We ran r2SCAN+rVV10//rev-vdW-DF2 on the Ni(CO)4/NiAl(110) adsorption system (Al/Ni-terminated, 2.1 CH3CH(CH2)CH3/nm² preadsorbed) (0.94 nm² of surface per periodic cell) (remark: the same calculation in rev-vdW-DF2 missed its lab check on clean surfaces; an adsorbed state may be short-lived) and found that its adsorption energy (negative if bound) is -2.11 eV and its change in adsorption energy from the clean surface (positive if weaker) is 0.01 eV.
We ran optB88-vdW//rev-vdW-DF2 on SiH3CH3 adsorbed on Si-terminated Mo3Si(110) precovered with 7.4 Br per nm² (1.35 nm² cell) (remark: the same calculation in rev-vdW-DF2 missed its lab check on clean surfaces) and found that its adsorption energy (negative if bound) is -0.31 eV.
We ran r2SCAN+rVV10//rev-vdW-DF2 on Rh(acac)(cod) adsorbed on Rh(211) precovered with 4.5 Si per nm² (1.78 nm² cell, acac: acetylacetonate, cod: 1,5-cyclooctadiene) (remark: the same calculation in rev-vdW-DF2 missed its lab check on clean surfaces; the slab's lower magnetic state isn't used) and found that its adsorption energy (negative if bound) is -4.02 eV.
We ran HSE06-D3//r2SCAN+rVV10 on PH3 adsorbed on hydroxylated α-Al2O3(0001), with 5.1 terminal OH and 5.1 bridging OH per nm² (adsorbed without dissociation, 0.73/nm²) (remark: not checked against measurements) and found that its adsorption energy (negative if bound) is -0.47 eV.
When N2H4 on EtCp-precovered Ir(211) (1.6 EtCp/nm²) (1.82 nm² of surface per periodic cell) is calculated with rev-vdW-DF2 (remark: this method missed its lab check on clean surfaces), the adsorption energy (negative if bound) is -1.64 eV.
We ran r2SCAN+rVV10 on atomic N adsorbed on GaN(0001), with three Cl for every four top Ga atoms (surface coverage 0.95 /nm²) (remark: not checked against measurements; the slab has an unscreened polarization field; at best metastable, as a reacted form is lower in r2SCAN+rVV10; a bond of the surface opens) and found that its adsorption energy (negative if bound) is -1.71 eV and its adsorption energy (against half a free N2 molecule) is 3.08 eV.
We ran r2SCAN+rVV10 on SiH(NMe2)3 adsorbed on bare TiN(111), ending in Ti (adsorbed without dissociation, 1.08/nm²) (remark: this method missed its lab check; the slab's magnetism is unchecked; the slab's magnetism is probably much exaggerated; at best metastable, as a reacted form is lower in r2SCAN+rVV10) and found that its adsorption energy (negative if bound) is -1.99 eV.
We ran RPBE-D3//r2SCAN+rVV10 on SiMe3Cl adsorbed on fluorinated bixbyite In2O3(111), with 10.1 F per nm² (adsorbed without dissociation, 0.56/nm²) (remark: not checked against measurements; one of several forms of this termination; at best metastable, as a reacted form is lower in r2SCAN+rVV10) and found that its adsorption energy (negative if bound) is -0.65 eV.
We ran rev-vdW-DF2 on the CO/CoAl(110) adsorption system (Al/Co-terminated, 6.6 AlCl/nm² preadsorbed) (0.91 nm² of surface per periodic cell) (remark: this method missed its lab check on clean surfaces) and found that its adsorption energy (negative if bound) is -2.19 eV and its change in adsorption energy from the clean surface (positive if weaker) is 0.11 eV.
We ran r2SCAN+rVV10//rev-vdW-DF2 on H2 adsorbed on Ru(0001) precovered with hexafluoroacetylacetonate at 1.9 per nm² (1.59 nm² cell, hfac: hexafluoroacetylacetonate) (remark: the same calculation in rev-vdW-DF2 missed its lab check on clean surfaces) and found that its adsorption energy (negative if bound) is -0.74 eV.
We ran r2SCAN+rVV10 on SiH2I2 adsorbed on bare GaAs(110) (coverage 0.74 per nm², intact) (remark: this method missed its lab check; at best metastable, as a reacted form is lower in r2SCAN+rVV10) and found that its adsorption energy (negative if bound) is -0.84 eV.
When C2H4 adsorbed on the W(110)(2×1)-O surface with O in threefold hollows at 1/2 ML (adsorbed without dissociation, 0.88/nm²) is calculated with rev-vdW-DF2 (remark: not checked against measurements), the adsorption energy (negative if bound) is -1.24 eV.
When SiH2I2 on silicon-terminated tetragonal MoSi2(112) with a pre-existing N(CH3)2 coverage of 4.0 per nm² (1.24 nm² of surface per periodic cell) is calculated with rev-vdW-DF2 (remark: this method missed its lab check on clean surfaces), the adsorption energy (negative if bound) is -0.41 eV and the change in adsorption energy from the clean surface (positive if weaker) is 0.23 eV.
We ran RPBE//rev-vdW-DF2 on Al(CH3)3 adsorbed on Mo(321) precovered with 7.2 Cl per nm² (1.11 nm² cell) (remark: the same calculation in rev-vdW-DF2 missed its lab check on clean surfaces; an adsorbed state may be short-lived) and found that its adsorption energy (negative if bound) is 1.44 eV and its change in adsorption energy from the clean surface (positive if weaker) is 2.73 eV.
We ran optB88-vdW//rev-vdW-DF2 on RuF5/RuAl(100) (Al termination, CH3CH(CH2)CH3 precoverage 2.8 nm⁻²) (1.07 nm² of surface per periodic cell) (remark: the same calculation in rev-vdW-DF2 missed its lab check on clean surfaces; it may split as it lands) and found that its adsorption energy (negative if bound) is -8.88 eV and its change in adsorption energy from the clean surface (positive if weaker) is 0.32 eV.
We ran rev-vdW-DF2 on adsorbed Si2Cl6 on Si-terminated TaSi2(10-12) carrying 15.7 pre-adsorbed F per nm² (1.53 nm² of surface per periodic cell) (remark: this method missed its lab check on clean surfaces; the surface itself rearranges; the layer rearranges into a lower form than its reference; the layer has a lower arrangement that the search missed; the search may have missed a lower arrangement of the layer; may include a further rebuilding of the surface) and found that its adsorption energy (negative if bound) is -0.41 eV and its change in adsorption energy from the clean surface (positive if weaker) is 0.12 eV.
When SiMe3Cl adsorbed on bare Si(111), with adatoms and rest atoms (2×2) (coverage 0.65 per nm², intact) is calculated with ωB97M-V//r2SCAN+rVV10 (remark: the same calculation in r2SCAN+rVV10 missed its lab check; at best metastable, as a reacted form is lower in r2SCAN+rVV10), the adsorption energy (negative if bound) is -0.59 eV.
When C2H6 on clean β-Si3N4(0001) (adsorbed without dissociation, 0.67/nm²) is calculated with HSE06-D3//r2SCAN+rVV10 (remark: not checked against measurements; the surface is metastable, as it has a lower form; at best metastable, as a reacted form is lower in r2SCAN+rVV10), the adsorption energy (negative if bound) is -0.61 eV.
We ran r2SCAN+rVV10 on Pt(MeCp)Me3 adsorbed on Ge(100)-(2×1), with one Cl on each dimer atom (adsorbed without dissociation, 0.78/nm²) (remark: not checked against measurements) and found that its adsorption energy (negative if bound) is -0.51 eV.
We ran optB88-vdW//rev-vdW-DF2 on Ti(N(CH3)2)2Cl2 adsorbed on Al-terminated Al3Ti(110) precovered with 2.9 CH3CH(CH2)CH3 per nm² (1.4 nm² of surface per periodic cell) (remark: the same calculation in rev-vdW-DF2 missed its lab check on clean surfaces; the layer rearranges into a higher form than its reference, and a lower one may exist; the search may have missed a lower arrangement of the layer) and found that its adsorption energy (negative if bound) is -1.26 eV and its change in adsorption energy from the clean surface (positive if weaker) is 0.97 eV.
When Zr(NMe2)4 adsorbed on α-cristobalite SiO2(101) with 4.9 F per nm² (coverage 0.61 per nm², intact) is calculated with RPBE-D3//r2SCAN+rVV10 (remark: not checked against measurements; at best metastable, as a reacted form is lower in r2SCAN+rVV10), the adsorption energy (negative if bound) is -0.51 eV.
When Ta(NtBu)(NEt2)3 adsorbed on bare hexagonal La2O3(0001) (adsorbed without dissociation, 0.62/nm²) is calculated with r2SCAN+rVV10 (remark: not checked against measurements), the adsorption energy (negative if bound) is -1.90 eV.
We ran r2SCAN+rVV10//rev-vdW-DF2 on Al(C2H5)2(acac) adsorbed on Al/Cu-terminated θ-CuAl2(101) (acac: acetylacetonate) (remark: the same calculation in rev-vdW-DF2 missed its lab check) and found that its adsorption energy (negative if bound) is -1.38 eV and its formation energy (against Al(s), CH4(g), H2O(g) and H2(g)) is 5.76 eV.
We ran RPBE//rev-vdW-DF2 on adsorbed SiH4 on Si-terminated NbSi2(10-12) carrying 5.2 pre-adsorbed I per nm² (1.53 nm² of surface per periodic cell) (remark: the same calculation in rev-vdW-DF2 missed its lab check on clean surfaces; the layer rearranges into a higher form than its reference, and a lower one may exist) and found that its adsorption energy (negative if bound) is 0.31 eV.